{"compound": "Ca3Au9Zn2", "space_group": "Immm", "method": "r2SCAN", "L* value": 85, "colour parameter a*": -2, "CIELAB b* (+ yellow, − blue)": 7, "CIELAB chroma C*": 8}
{"compound": "LaZn2Si2", "space_group": "I4/mmm", "method": "r2SCAN", "L* value": 78, "colour parameter a*": 5, "CIELAB b* (+ yellow, − blue)": 3, "CIELAB chroma C*": 6}
{"compound": "Mg3Co3Si8", "space_group": "F-43m", "method": "r2SCAN", "L* value": 76, "colour parameter a*": -1, "CIELAB b* (+ yellow, − blue)": -2, "CIELAB chroma C*": 2}
{"compound": "CaNi2Sn2", "space_group": "I4/mmm", "method": "r2SCAN", "L* value": 69, "colour parameter a*": 0.00, "CIELAB b* (+ yellow, − blue)": -2, "CIELAB chroma C*": 2}